DFT results

1. rhombohedral Ga4In3Sb3As4 (R3m), ε_biax = -1% in the (10-10) plane: DFT-r2SCAN strain perpendicular to the (10-10) plane 0.690 %